1. Ga₃AlP₃Sb (P3m1, #156), substitutional Ni on the Al site (NiAl) (next to 3 P and 1 Sb), 1 in 6: DFT (PBEsol) (remark: doubtful) substitution energy 1.32 eV
2. Sc5Si2Sb (Fmmm), Zr substituting for Sc (4-fold site), 1 in 20: optB88-vdW density of states within about 0.4 eV of the Fermi level 1.212 states/eV per atom
3. Pd₄Te (palladium telluride) (Fdd2, #43): TM (remark: doubtful: it includes the strain energy of another functional's geometry) formation energy -0.24 eV per atom
4. Pb₃TeO₄I₂ (Amm2, #38): HSE06 hybrid DFT volume 22.8 Å³ per atom
5. In₂AlBSb₄(010) surface (Cm, #8), 4.3 Å film: DFT (PBEsol) electron affinity 3.98 eV
6. Sc₂SbTe(112̄0) surface (R3̄m, #166), 6.2 Å film: HSE06 hybrid DFT work function 3.66 eV
7. CuGePSe (R3m), Bi substituting for Se, 1 in 13: r²SCAN+SOC (remark: doubtful: it includes the strain energy of another functional's geometry) substitution energy 1.92 eV
8. Cu2Al5, (101) film, about 8 Å thick, with Pt for the outermost Cu: DFT (PBEsol) mean distance to the nearest neighbour 2.596 Å, height between the outermost atoms 7.701 Å, distance from a replaced site to the nearest atom of the rest of the film 2.498 Å
9. GeSi₁₅ (Amm2, #38): r2SCAN meta-GGA lattice constant a 3.857 Å, lattice constant b 7.711 Å, lattice constant c 21.80 Å
10. NaCrSe2 (R3m): DFT (PBEsol) shear modulus (Hill average) 25.75 GPa, Young's modulus (Hill average) 66.43 GPa, elastic constant C11 104.7 GPa, elastic constant C12 32.95 GPa, elastic constant C13 29.09 GPa, elastic constant C33 85.76 GPa
11. clinopyroxene NaFeGe₂O₆(110) surface, 13.1 Å film: r2SCAN meta-GGA (remark: not the ground state) largest spin moment on one atom 4.026 μB
12. Y5Pd4Ga (P4/mmm): DFT (PBEsol) (remark: without LO-TO splitting) highest zone-center phonon frequency 187 cm⁻¹